Simulation summary

We ran ωB97X-D3(BJ) on the product-side complex on the gas-phase ligand-exchange pathway from TaCl₅ + Al(C₂H₅)₃ to Ta(C₂H₅)Cl₄ + Al(C₂H₅)₂Cl (singlet state) and found that its entropy at 298 K and 1 bar relative to the separated reactants is -188.8 J/(mol K), its Cl-Al distance (additional bond between the two reactants) is 2.30 Å, its Cl-Al Mayer bond order (additional bond between the two reactants) is 0.60 and its total Hirshfeld charge on the first reactant's atoms is 0.07 e. When the reactant complex of the gas-phase ligand exchange TiCl4 + SiH3N(CH3)2 → Ti(N(CH3)2)Cl3 + SiH3Cl (singlet) is calculated with ωB97X-D3(BJ), the entropy at 298 K and 1 bar relative to the separated reactants is -182.8 J/(mol K) and the total Hirshfeld charge on the first reactant's atoms is -0.16 e. We ran ωB97X-D3(BJ) on the product-side complex on the gas-phase ligand-exchange pathway from WF₆ + Al(CH₃)₂Cl to WClF₅ + Al(CH₃)₂F (singlet state) and found that its entropy at 298 K and 1 bar relative to the separated reactants is -169.5 J/(mol K), its F-Al distance (additional bond between the two reactants) is 1.83 Å, its F-Al Mayer bond order (additional bond between the two reactants) is 0.55 and its total Hirshfeld charge on the first reactant's atoms is -0.10 e. When the reactant complex for gas-phase abstraction from RhCl(CO)₂ by SiH₃ to give Rh(CO)₂ and SiH₃Cl (total electron spin 1/2) is calculated with ωB97X-D3(BJ), the entropy at 298 K and 1 bar relative to the separated reactants is -139.8 J/(mol K), the Rh-Si distance (additional bond between the two reactants) is 2.31 Å, the Rh-Si Mayer bond order (additional bond between the two reactants) is 0.95, the total Hirshfeld charge on the first reactant's atoms is 0.02 e and the net spin population on the first reactant's atoms is 0.95. We ran ωB97X-D3(BJ) on an intermediate in the gas-phase exchange of ligands between AlF₃ and Al(CH₃)₃ to give Al(CH₃)F₂ and Al(CH₃)₂F (spin singlet, original and newly formed bonds coexisting) and found that its entropy at 298 K and 1 bar relative to the separated reactants is -166.3 J/(mol K), its Al-Al distance (additional bond between the two reactants) is 2.67 Å, its Al-Al Mayer bond order (additional bond between the two reactants) is 0.12 and its total Hirshfeld charge on the first reactant's atoms is -0.18 e. When an intermediate of the gas-phase silylation Rh(CH2CHCHCH2)Cp + SiH4 → Rh(CH2CHCHCH2)(SiH3) + CpH (singlet, whose only reacting bonds are the old Rh-C and the new Rh-Si, off the path) is calculated with ωB97X-D3(BJ), the entropy at 298 K and 1 bar relative to the separated reactants is -132.6 J/(mol K), the Rh-H distance (additional bond between the two reactants) is 1.55 Å, the Rh-H Mayer bond order (additional bond between the two reactants) is 0.72 and the total Hirshfeld charge on the first reactant's atoms is 0.20 e. We ran ωB97X-D3(BJ) on the reactant complex of the gas-phase ligand exchange Rh(acac)3 + BH3 → RhH(acac)2 + BH2OC(CH3)(CHC(CH3)(O)) (singlet; acac: acetylacetonate) and found that its entropy at 298 K and 1 bar relative to the separated reactants is -147.5 J/(mol K) and its total Hirshfeld charge on the first reactant's atoms is 0.38 e. When the reactant complex of the gas-phase ligand exchange Ir(acac)(CO)2 + BCl3 → IrCl(CO)2 + BCl2OC(CH3)(CHC(CH3)(O)) (singlet; acac: acetylacetonate) is calculated with ωB97X-D3(BJ), the entropy at 298 K and 1 bar relative to the separated reactants is -172.9 J/(mol K) and the total Hirshfeld charge on the first reactant's atoms is 0.38 e.